With r2SCAN+rVV10, we obtain for triclinic C₁₃H₉ClO₂ [P1̄, no. 2] a 3p orbital population per Cl atom (occupied states) of 5.1 and an occupied Cl 3p band center relative to the valence band maximum of -2.79 eV.

Calculations on tetragonal ZrRhAu₂ [I4/mmm, no. 139] with r2SCAN yield a color coordinate L* of 79, an a* value of 0.00, a yellowness (b*) of -3 and a CIELAB chroma of 3.

With r2SCAN, we obtain for cubic Fe₃Sn₇ [Im3̄m, no. 229] a density of states at the Fermi level of 0.62 per eV per atom.

With r2SCAN, we obtain for orthorhombic Y₂NiZn₃ [Pmm2, no. 25] an interband ε_2 at 3 eV of 5.5 and an interband ε_2 at 5 eV of 7.6.

With r2SCAN, we obtain for tetragonal KLiZn₂O₃ [P4₂/mnm, no. 136] a Li–O nearest-neighbor distance of 1.92 angstrom, a Zn–O nearest-neighbor distance of 1.93 angstrom and a K–O nearest-neighbor distance of 2.92 angstrom.

Calculations on cubic Cs₆RaCl₈ [Fm3̄m, no. 225] with r2SCAN+rVV10 shifted to the HSE06 gap yield a long-wavelength limit of the optical refractive index n_∞ of 1.55, an electronic dielectric constant of 2.40, a RI at 589 nm of 1.57, a reciprocal dispersive power of 48, an optical absorption edge at 1 μm⁻¹ (direct transitions only) of 6.34 eV and a calculated onset–gap separation (E_onset − E_gap) of 0.12 eV.

With r2SCAN, we obtain for monoclinic FeNiP₆ [C2/m, no. 12] a color coordinate L* of 75, an a* value of 1, a yellowness (b*) of -2 and a CIELAB chroma of 2.

With r2SCAN+rVV10 shifted to the HSE06 gap, we obtain for TlGeCl3 [P21/m] a long-wavelength limit of the optical refractive index n_∞ of 2.05, an electronic dielectric constant of 4.21, a RI at 589 nm of 2.13, a birefringence in the long-wavelength limit of 0.052, a double refraction for 589 nm light of 0.070 and a reciprocal dispersive power of 19.

Calculations on monoclinic C₆H₄Ag₂N₄ [P2₁/c, no. 14] with r2SCAN+rVV10 yield a 44 component of the elastic stiffness tensor in Voigt notation of 12.3 GPa, a 55 component of the elastic stiffness tensor in Voigt notation of 39.9 GPa, a 66 component of the elastic stiffness tensor in Voigt notation of 38.2 GPa, a 15 component of the elastic stiffness tensor in Voigt notation of 106 GPa, a 25 component of the elastic stiffness tensor in Voigt notation of 15.0 GPa and a 35 component of the elastic stiffness tensor in Voigt notation of 13.5 GPa.

Calculations on orthorhombic Ba₃Pd₃Zn₂ [Cmcm, no. 63] with r2SCAN yield an unscreened free-electron (Drude) plasma energy of 2.42 eV, a lowest principal unscreened plasma frequency of 1.98 eV, a lowest plasmon energy of 6.49 eV, a plasmonic quality factor −ε_1/ε_2 at 633 nm of 0.23, a solar absorptance of an opaque sample of 46 % and a light transmittance τ_v of a 10 nm layer of 35 %.

Calculations on BaPtSb [P-6m2] with r2SCAN+rVV10 yield a Ba 5d contribution to N(E_F) in states per eV per Ba atom of 0.36, a Pt 5d contribution to N(E_F) in states per eV per Pt atom of 0.53, a Sb 5s contribution to N(E_F) in states per eV per Sb atom of 0.027 and a Sb 5p contribution to N(E_F) in states per eV per Sb atom of 0.78.

With r2SCAN, we obtain for orthorhombic Zr₂TiNi₂ [Immm, no. 71] a product of resistivity and electron mean free path along the least favourable axis of 12.3 ×10⁻¹⁶ Ω m².